Calculated properties

compound, symmetry, system, theory, lowest Γ-point phonon frequency excluding acoustic modes (imaginary reported as negative) [1/cm]
BiLiRb₂, "Cmcm, orthorhombic", -, PBEsol, 39.52
PbSn₃Co₂, "Fmm2, orthorhombic", at 2 GPa, PBEsol, 95.70